Relaxed structures from a DFT study of a Ga vacancy near the interface of Al2O3 on Ga-terminated GaAs(001)

They can include metastable forms and reference structures, such as a clean host or a free molecule. Learned potentials proposed many of the starting structures, and made any amorphous part.

A periodic cell (Al112As96Ga111H4O190, net moment 1 μB), relaxed in HSE06:
513
Lattice="11.3358 11.3358 0 -11.3358 11.3358 0 -0.0466 0.1965 31.2178" pbc="T T T"
Ga 8.649 8.687 0.149
O 1.721 4.083 0.235
Ga -2.687 8.685 0.15
Ga -8.784 8.815 0.231
Ga 2.556 8.818 0.222
O 1.723 15.419 0.232
Ga -11.224 11.24 0.318
Ga 0.118 11.246 0.316
Ga -3.187 14.077 0.255
Ga 8.147 14.075 0.254
Ga -5.549 16.829 0.318
Ga 5.782 16.828 0.32
Ga -6.095 11.799 0.492
Ga 5.246 11.801 0.48
Ga 2.839 2.897 0.975
Ga 2.843 14.235 0.969
As -1.544 4.285 1.388
As -1.544 15.628 1.394
As 1.237 7.149 1.469
As -4.293 7.258 1.489
As 7.047 7.26 1.487
As 1.229 18.484 1.482
As -1.463 10.045 1.739
As 9.868 10.041 1.743
As -7.27 10.053 1.721
As 4.079 10.052 1.703
As 1.314 1.327 1.919
As 1.32 12.668 1.918
As -4.395 12.8 1.879
As 6.94 12.794 1.873
As 4.35 4.435 1.953
As 4.347 15.77 1.958
Ga -2.906 5.725 2.922
Ga -2.901 17.075 2.933
Ga -0.15 2.948 2.997
Ga 2.667 5.836 3.031
Ga -5.755 8.597 3.009
Ga 5.586 8.599 3.003
Ga -0.139 14.298 2.999
Ga 2.665 17.17 3.041
Ga -0.063 8.521 3.055
Ga -0.074 19.858 3.071
Ga -2.91 11.373 3.195
Ga 8.416 11.365 3.196
Ga -8.594 11.341 3.321
Ga 2.765 11.343 3.301
Ga -5.663 14.301 3.341
Ga 5.671 14.289 3.335
As 1.302 4.333 4.445
As -1.515 7.109 4.443
As 4.135 7.22 4.463
As 6.967 9.949 4.543
As -4.36 9.951 4.535
As -1.515 12.891 4.515
As 9.805 12.88 4.519
As 1.301 15.677 4.466
As -1.527 18.46 4.475
As 4.13 18.554 4.471
As -4.232 4.415 4.582
As 1.299 9.915 4.586
As -7.157 12.836 4.625
As 4.176 12.836 4.627
As -4.232 15.772 4.588
As 1.268 21.254 4.614
Ga 2.699 2.931 5.945
Ga -0.11 5.716 5.895
Ga 5.557 5.812 5.92
Ga -2.92 8.518 5.913
Ga -0.098 11.427 5.92
Ga -0.094 17.084 5.922
Ga 5.552 17.118 5.906
Ga 8.394 8.534 5.955
Ga 2.762 8.568 5.982
Ga -5.73 11.405 5.996
Ga 5.593 11.4 6
Ga 11.177 11.412 5.962
Ga -2.885 14.286 5.986
Ga 2.708 14.27 5.962
Ga 8.429 14.255 5.998
Ga 2.752 19.909 5.989
As 4.163 4.349 7.332
As 1.313 7.125 7.331
As -1.507 9.984 7.321
As 1.302 1.475 7.36
As -1.489 4.324 7.386
As -4.361 7.156 7.362
As 6.943 7.186 7.423
As -7.167 9.998 7.391
As 4.158 9.992 7.402
As 9.738 10.005 7.409
As 1.312 12.813 7.386
As 6.989 12.837 7.407
As -4.311 12.854 7.378
As -1.484 15.688 7.395
As 4.156 15.686 7.352
As 1.31 18.502 7.371
Ga 2.697 5.704 8.745
Ga -0.111 8.536 8.741
Ga -0.131 2.855 8.788
Ga -2.959 5.712 8.775
Ga -5.743 8.59 8.801
Ga -8.597 11.409 8.796
Ga -2.885 11.413 8.763
Ga 2.766 11.414 8.826
Ga 5.544 14.241 8.81
Ga -5.759 14.269 8.778
Ga -0.088 14.255 8.799
Ga -2.935 17.091 8.799
Ga 2.756 17.113 8.773
Ga -0.111 19.942 8.789
Ga 5.565 8.643 8.885
Ga 8.283 11.382 8.908
As 1.323 4.27 10.148
As 4.082 7.142 10.205
As -1.545 7.158 10.164
As 1.327 9.916 10.219
As -4.298 10.017 10.176
As -7.156 12.826 10.186
As -1.472 12.798 10.213
As 9.799 12.783 10.238
As -4.348 15.675 10.228
As 1.323 15.711 10.155
As 6.977 15.65 10.231
As 4.161 18.53 10.214
As -1.558 18.553 10.204
As 1.327 21.336 10.234
As 4.151 12.819 10.265
As 6.776 10.093 10.445
Ga -0.096 5.712 11.494
Ga 2.734 2.886 11.582
Ga -2.907 8.607 11.616
Ga 8.342 8.626 11.639
Ga -5.703 11.422 11.598
Ga -2.929 14.199 11.636
Ga 8.357 14.175 11.649
Ga 2.696 14.284 11.56
Ga -0.082 17.134 11.556
Ga 5.587 17.127 11.631
Ga 5.594 5.796 11.668
As 2.835 8.629 11.744
Ga -0.022 11.435 11.686
Ga 11.253 11.413 11.676
Ga 2.755 19.929 11.682
Ga 5.191 11.439 12.113
As -1.466 4.302 12.932
As -1.428 15.636 12.929
As 4.14 4.318 12.956
As 1.312 7.09 12.967
As -4.357 7.262 13.046
As -7.091 10.038 13.037
As -1.441 9.968 13.047
As 4.141 15.679 12.961
As 1.358 1.518 13.064
As 6.942 7.268 13.098
As 9.839 9.969 13.071
As -4.337 12.788 13.104
As 1.45 12.829 13.063
As 1.316 18.468 13.055
As 6.971 12.801 13.171
Ga 3.318 11.441 14.106
Ga -2.822 5.803 14.249
Ga -2.849 17.089 14.247
Ga -0.067 2.983 14.445
Ga 2.802 5.699 14.442
Ga -8.459 11.489 14.448
Ga -5.84 14.272 14.415
Ga -0.016 14.293 14.427
Ga 5.526 14.342 14.448
Ga 2.787 17.053 14.448
Ga 0.071 8.646 14.482
Ga -2.872 11.32 14.491
Ga 8.433 11.325 14.538
Ga -0.043 19.925 14.501
Ga -5.786 8.631 14.59
Ga 5.485 8.75 14.581
As -4.313 4.509 15.607
As 1.827 10.004 15.618
As -4.324 15.752 15.587
As -1.431 7.095 15.8
As -9.761 9.956 15.788
As -1.402 12.798 15.792
As 9.876 12.843 15.823
As -1.495 18.376 15.832
As 1.365 4.322 15.942
As 4.022 7.197 15.877
As 4.007 18.564 15.892
As -7.217 12.976 15.998
As 4.16 12.972 15.951
As 1.382 15.653 15.95
As -4.234 9.967 16.069
As 7.111 9.96 16.129
Ga 0.39 11.515 16.875
Ga -3.066 14.199 16.887
Ga 8.226 14.257 16.908
Ga 5.649 5.82 17.036
Ga -11.106 11.533 16.983
Ga -5.697 5.878 17.052
Ga -5.502 11.738 17.231
Ga 5.844 11.759 17.23
Ga 0.192 5.992 17.322
Ga -3.093 8.059 17.327
Ga 0.179 17.316 17.325
Ga -3.115 19.365 17.359
Ga 2.394 2.724 17.606
Ga 2.696 8.58 17.64
Ga 2.437 14.063 17.576
Ga 2.655 19.93 17.701
O -4.641 7.215 17.95
O 0.95 7.696 17.874
O -4.308 13.105 17.886
O 7.011 13.142 17.907
O 0.917 19.02 17.914
O 6.686 7.144 17.961
H -6.317 16.102 18.035
O 1.359 12.573 18.148
H 5.046 16.158 18.059
O -10.03 12.576 18.188
O -0.076 10.41 18.33
O -2.596 15.018 18.448
O -0.15 21.747 18.442
O -2.62 3.71 18.477
O 4.348 8.392 18.633
O -7.009 8.394 18.661
O -6.517 11.232 18.7
O 4.819 11.234 18.692
O -1.87 8.04 18.835
Al -0.181 8.721 18.778
Al -0.219 20.04 18.82
O -0.069 5.095 18.92
O -0.056 16.418 18.924
O -1.889 19.336 18.875
O 2.833 3.889 18.999
O 2.867 15.211 18.993
O -8.994 9.991 19.214
O 2.356 9.983 19.184
Al -5.489 7.639 19.547
Al 5.829 7.613 19.541
Al 1.157 11.298 19.506
Al -3.769 13.779 19.494
Al 7.561 13.788 19.514
Al -10.199 11.294 19.555
Al -1.298 3.891 19.691
Al -1.287 15.217 19.68
Al 4.048 9.748 19.772
Al -7.295 9.757 19.798
Al 1.39 4.757 20.124
Al -6.105 12.13 20.117
Al 5.236 12.115 20.113
O -4.929 15.119 20.07
O 6.389 15.124 20.091
Al -6.941 15.392 20.075
Al 4.403 15.361 20.089
Al 1.403 16.089 20.123
O 4.93 6.049 20.219
O -2.19 2.316 20.324
O 0.35 3.179 20.348
O 1.893 6.597 20.282
O -4.395 12.095 20.323
O 6.943 12.091 20.329
O -2.191 13.658 20.321
O 0.361 14.508 20.344
O 4.968 17.42 20.253
O 1.909 17.93 20.289
O -3.956 6.928 20.388
O 6.09 9.306 20.445
O -3.985 18.247 20.41
O -5.253 9.313 20.454
Al -2.419 7.708 20.555
O 0.003 8.606 20.561
Al -2.444 19.024 20.587
O 0.005 19.936 20.595
O -0.433 11.281 20.717
O -6.968 13.574 20.69
O 4.372 13.553 20.695
Al -4.11 5.223 20.809
O 10.914 11.284 20.786
Al -4.092 16.535 20.808
O -2.29 4.924 20.868
O -2.276 16.26 20.854
Al 3.478 6.691 21.037
O -9.465 12.229 20.997
O 1.87 12.213 20.983
Al 3.495 18.043 21.04
O 3.855 8.438 21.148
O -2.577 9.383 21.09
O 8.755 9.37 21.113
O -7.499 8.461 21.175
Al -3.987 10.507 21.208
Al 7.349 10.501 21.209
O -7.04 11.028 21.188
O 4.297 11.007 21.18
O 3.091 4.655 21.273
Al -1.584 12.456 21.336
O 3.108 15.985 21.268
Al 0.582 7.079 21.399
Al 9.748 12.462 21.358
Al 0.598 18.41 21.409
O 0.312 5.3 21.646
Al -0.907 9.808 21.564
O 0.322 16.634 21.646
Al -0.915 21.135 21.593
Al 0.906 2.211 21.663
Al 0.913 13.535 21.655
Al -7.936 12.531 21.82
Al 3.401 12.506 21.81
O -1.419 7.156 22.032
O -1.434 18.478 22.051
Al 5.037 9.27 22.234
O -2.75 11.581 22.227
O 8.582 11.578 22.235
Al -6.3 9.28 22.252
Al -1.338 5.275 22.387
Al -1.33 16.605 22.386
O -4.567 5.219 22.531
O -4.572 16.536 22.524
O -0.558 1.854 22.62
O -0.552 13.166 22.607
O 2.174 2.739 22.814
O -4.847 10.333 22.846
O 6.485 10.324 22.845
O 2.173 14.072 22.807
O 3.558 6.555 22.908
O 3.558 17.891 22.91
Al 2.99 4.478 23.028
O 1.067 7.69 23.004
O -5.289 7.88 23.043
O 6.048 7.872 23.038
Al 2.995 15.812 23.024
O 1.066 19.021 23.018
O -2.307 3.864 23.32
Al -5.937 6.192 23.326
Al 5.4 6.185 23.326
O -0.565 9.699 23.301
O -4.653 13.444 23.272
O 6.685 13.453 23.269
O -2.303 15.188 23.305
O -0.577 21.021 23.329
O -7.343 12.194 23.461
O 3.997 12.187 23.451
Al -4.095 15.13 23.509
Al 7.237 15.14 23.51
O -7.599 9.409 23.61
O 3.734 9.405 23.589
O -6.7 15.713 23.621
O 4.641 15.714 23.617
Al -0.666 7.634 23.81
Al 2.661 7.921 23.781
Al -3.664 11.684 23.755
Al 7.67 11.682 23.76
Al -0.671 18.959 23.822
Al 2.663 19.257 23.788
Al -1.492 2.461 23.998
O -0.699 5.839 24.018
Al -1.486 13.786 23.983
O -0.695 17.162 24.021
Al -4.19 8.865 24.097
Al 7.14 8.865 24.091
O -9.842 12.021 24.275
O 1.5 12.02 24.266
Al -5.991 12.952 24.283
Al 5.344 12.957 24.273
Al 3.09 10.894 24.444
O 2.03 4.438 24.547
Al 0.389 10.665 24.465
Al -8.25 10.899 24.455
O 2.038 15.77 24.545
Al 0.386 22 24.477
Al 1.539 2.57 24.605
O -3.079 10.192 24.571
O 8.249 10.19 24.577
Al 1.544 13.904 24.597
O -2.559 7.814 24.684
O -2.557 19.146 24.686
O -2.565 12.732 24.836
O 8.769 12.732 24.841
O -0.172 14.418 24.941
O -0.174 3.089 24.954
O -9.564 9.693 25.015
O 1.775 9.691 25.003
O -6.032 6.288 25.079
O 5.308 6.285 25.079
O -4.904 11.831 25.215
O 6.428 11.835 25.21
O -4.512 15.549 25.155
O 6.819 15.551 25.158
Al -0.468 4.809 25.385
Al -6.322 15.793 25.408
Al 5.011 15.794 25.404
Al -0.467 16.134 25.388
O 2.326 7.184 25.457
Al -1.845 9.38 25.502
O -6.65 13.985 25.521
O 4.678 13.984 25.51
O 2.328 18.518 25.463
Al -1.847 20.714 25.5
O -0.306 8.185 25.552
O -5.215 8.958 25.631
O 6.116 8.955 25.625
O -0.308 19.509 25.565
O -0.718 10.775 25.82
O -0.723 22.109 25.827
O -7.34 11.399 25.934
O 3.994 11.394 25.926
Al 2.243 5.461 26
Al 2.244 16.793 25.999
Al 1.342 8.468 26.214
Al 1.341 19.799 26.222
O -1.944 5.131 26.323
Al -5.482 7.334 26.343
Al 5.857 7.332 26.342
O -1.942 16.462 26.325
O 2.025 2.297 26.369
Al -5.686 10.525 26.375
Al 5.65 10.524 26.367
Al -3.541 12.484 26.414
Al 7.793 12.486 26.414
O 2.024 13.63 26.363
Al -2.376 7.097 26.494
Al -2.372 18.433 26.495
O 3.751 4.872 26.634
Al -7.633 13.067 26.599
Al 3.701 13.062 26.59
O 3.753 16.206 26.635
Al -3.731 4.57 26.715
O 0.625 5.234 26.721
Al -3.728 15.904 26.713
O 0.627 16.559 26.721
O -3.995 6.506 26.82
O -3.992 17.84 26.819
O -3.42 14.112 27.036
O 7.917 14.114 27.037
O -2.452 8.909 27.094
O -2.452 20.243 27.095
Al -0.802 11.081 27.549
O -6.725 7.238 27.586
O 4.611 7.237 27.583
Al 10.531 11.079 27.555
O -4.66 11.494 27.616
O 6.676 11.493 27.609
O 2.082 9.019 27.742
O 2.081 20.351 27.75
Al 0.854 2.294 27.764
O -6.512 9.839 27.848
O 4.825 9.84 27.841
O -2.265 12.016 27.795
O 9.069 12.016 27.798
Al 0.856 13.631 27.76
O -5.296 15.866 27.782
O 6.041 15.866 27.787
O -0.668 3.161 27.983
O -1.386 6.914 27.982
O -10.647 11.888 28.021
O 0.691 11.89 28.018
O -0.668 14.494 27.981
O -1.387 18.246 27.985
Al -0.935 5.172 28.078
Al -0.938 16.504 28.081
O -6.996 13.012 28.217
O 4.341 13.011 28.207
Al 4.498 5.54 28.25
Al 4.498 16.875 28.251
Al -2.328 2.654 28.422
Al -7.598 8.54 28.39
Al 3.738 8.542 28.382
Al -2.328 13.986 28.421
O -0.331 9.698 28.511
O -0.332 21.032 28.514
O -2.723 4.515 28.727
O -2.723 15.846 28.727
Al -1.678 8.541 28.757
Al -6.511 11.316 28.768
Al 4.828 11.317 28.759
Al -1.678 19.875 28.757
Al -9.919 10.349 28.914
Al 1.419 10.352 28.91
O 1.851 2.831 29.111
O 3.027 5.37 29.105
O 1.853 14.169 29.105
O 3.024 16.709 29.103
Al -3.652 11.453 29.215
Al 7.687 11.453 29.209
Al -4.398 4.859 29.277
O -8.321 11.287 29.283
O 3.018 11.288 29.277
Al -4.398 16.192 29.274
Al -8.214 13.046 29.527
Al 3.126 13.048 29.519
O 0.09 5.338 29.571
O 0.087 16.673 29.573
O -5.666 6.024 29.728
O 5.672 6.023 29.725
O -2.923 9.839 29.711
O 8.413 9.84 29.71
Al 1.705 4.57 29.779
Al 1.704 15.907 29.776
O -3.051 13.181 29.873
O 8.284 13.184 29.872
O -7.842 8.479 30.066
O 3.493 8.478 30.056
O -5.339 11.45 30.087
O 6 11.452 30.077
H -0.587 0.952 30.407
H -0.58 12.295 30.405
O -1.568 7.714 30.459
O -1.568 19.05 30.46
O 1.169 10.149 30.696
O 1.166 21.48 30.7
O -4.436 15.56 30.909
O 6.898 15.561 30.911
O 3.916 13.297 31.048
Ga -0.492 6.246 31.127
O -7.424 13.294 31.056
Ga -0.493 17.583 31.129
